First-principles data

Measurements on Cu3AsS4 (phase not stated) find a formation enthalpy of -172.2 kJ/mol (298 K, EMF). Calculations on Cu3AsS4 [I-42m, tetragonal] with r2SCAN+rVV10 yield a ΔE_f of -0.29 eV/atom.
With HSE06, we obtain for Ra4GeSiS8 [Pmc2_1, orthorhombic] a computed bandgap energy of 3.66 eV.
With r2SCAN, we obtain for Bi2O2S [Pnnm, orthorhombic] a V/N of 18.1 Å3/atom.
With r2SCAN+U, at the ground state's structure, we obtain for Ba2La(CO3)3F [P21/m] a Ce(III) 5d level depth below E_C (est.) of 0.60 eV.
Calculations on a (21-31)-oriented Fe8Ga surface [R-3, rhombohedral] with r2SCAN yield a surface energy γ of 2.41 J/m2.
With r2SCAN, we obtain for ordered Mg0.4Cd0.6Se [I-4m2, tetragonal] an ion-clamped dielectric constant (r²SCAN) of 5.42.
With the study of adsorption in HSE06 (starting from r2SCAN's structures), we obtain for the (10-11) surface of Tm2MoAl3 [R-3m] an energy of adsorption of OH from the Heyd–Scuseria–Ernzerhof (HSE06) functional of -1.84 eV, an E_ads(Cl) from HSE06 of -2.33 eV and a HSE06-calculated ΔE_Cl* − ΔE_OH* of -0.492 eV.
Calculations on a (100)-oriented ordered Cd0.25Zn0.75S surface [P-43m, cubic] with r2SCAN yield a surface energy γ of 0.70 J/m2.
Calculations on NiMn2N2 [I4/mmm, tetragonal] with r2SCAN yield a shear modulus μ of 104 GPa and a Young's modulus of 262 GPa.
Calculations on Fe3Pd8 [C2/m, monoclinic] with r2SCAN yield a magnetic moment per atom of 1.11 μ_B/atom.
With r2SCAN, we obtain for the (101) surface of Li2SrTa2O7 [I4/mmm] a surface energy γ of 1.18 J/m2.
With r2SCAN, we obtain for a neutral Se vacancy defect (Vac_Se) in Sc2InSe4 [Cmcm, orthorhombic] a net magnetic moment of the vacancy supercell relative to the pristine supercell of 0.00 μB.
Calculations on the (211) surface of ZrIn [P4/mmm] with r2SCAN+rVV10 yield a surface energy γ of 1.70 J/m2.
With r2SCAN, we obtain for CrCoPt2 [P4/mmm] a maximum on-site magnetic moment of 3.18 μB, a J_s of 0.25 T and an absolute DOS spin polarization at E_F of 77 %.
Calculations on a (010)-oriented BiTaO4 surface [P-1, triclinic] with r2SCAN yield an ionization potential of 5.80 eV.
Calculations on BaRh4Sb12 [Im-3, cubic] with r2SCAN+rVV10 yield a ΔE_f of -0.53 eV/atom.
Calculations on a (3-2-12)-oriented Sr6MgHf(BO3)6 surface [R-3, rhombohedral] with G₀W₀@r2SCAN, with the vacuum from r2SCAN (remark: about 2.0 eV less on a face of like energy) yield an EA (G0W0) of 0.14 eV and an ionisation energy of the most stable surface (G₀W₀) of 8.07 eV.
Calculations on NaCuTiS3 [Pnma, orthorhombic] with r2SCAN yield a V/N of 18.4 Å3/atom.
With derived from a search for surface states (r2SCAN), we obtain for Ca2SiO4 [Fd-3m] a surface-to-bulk band gap ratio (semilocal DFT) of 95 %.
Calculations on Ca3C3Cl2 [Cmcm, orthorhombic] with r2SCAN yield a magnetic moment per atom of 0.00 μ_B/atom.
With r2SCAN, we obtain for a (100)-oriented La5Sn4 surface [Pnma, orthorhombic] a surface energy γ of 0.88 J/m2.
With r2SCAN, we obtain for LaPdIn4 [Cmcm, orthorhombic] a V/N of 24.1 Å3/atom.
Calculations on a (110)-oriented Cu8GeS6 surface [Pmn2_1, orthorhombic] with r2SCAN yield a surface energy γ of 0.29 J/m2.
Calculations on BeGeAs2 [I-42d, tetragonal] with derived from HSE06, and from the study of doping limits (r2SCAN, against HSE06's band edges) yield an energy difference between the n-type and p-type doping limits of 1.62 eV.
Calculations on NiGeO3 [R-3, rhombohedral] with r2SCAN yield a compression modulus of 218 GPa.
Calculations on Mn3In2F8 [C2/m] with r2SCAN+U+rVV10 (remark: the magnetic order is undecided) yield a maximum on-site magnetic moment of 4.25 μB, a J_s of 0.00 T and a magnetic energy difference ΔE = E_other − E_FM (lowest-energy other order) of 0.0 meV per magnetic atom.
With r2SCANh, we obtain for Ba7Cu16CrO16 [I-42m, tetragonal] a density of 6.02 g/cm3 and an energy above the lowest-energy combination of other phases of 99 meV/atom.
Calculations on ScTaGe [P4/nmm, tetragonal] (no spin) with r2SCAN yield a density of 8.74 g/cm3, a cohesive energy of 5.95 eV/atom and a Fermi-level density of states of 1.059 per eV per atom.
Calculations on Li2AuGa [F-43m, cubic] with r2SCAN yield a compression modulus of 69 GPa.
Calculations on a (041)-oriented Sc2Pd5Ge3 surface [Cmc2_1, orthorhombic] with r2SCAN yield a surface energy γ of 1.32 J/m2.
Calculations on a substitutional Mo impurity at the Ga site (Mo_Ga) in ordered In0.25Ga0.75N [Cm, monoclinic] with r2SCAN, against HSE06's band edges yield a depth of the defect's deepest level from the nearer band edge of 0.96 eV.
Calculations on La5RuTe4 [I4/m] with r2SCAN yield a V/N of 33.6 Å3/atom.